DFT results

When an unsupported (101) nanosheet comprising 2 cationic layers of t-Hf0.5Zr0.5O2 (P42/nmc) (indexed on a 3.6 × 3.6 × 5.2 Å cell, Hf and Zr in alternate planes, in-plane lattice relaxed, with areas as cut, bare) is calculated with r2SCAN+rVV10 (remark: not checked against measurements), the energy of the crystal that it was cut from relative to the bulk monoclinic (P21/c) phase is 94.9 meV per cation.
When a slab model of the orthorhombic Pca21 HfO2 (010) surface (free-standing, 2 cation layers) (unpassivated film, lattice optimized in the film plane, pre-relaxation areas, c is the polar axis) is calculated with PBEsol on r2SCAN+rVV10 geometries (remark: not checked against measurements), the energy of the crystal that it was cut from relative to the bulk monoclinic (P21/c) phase is 60.0 meV per cation.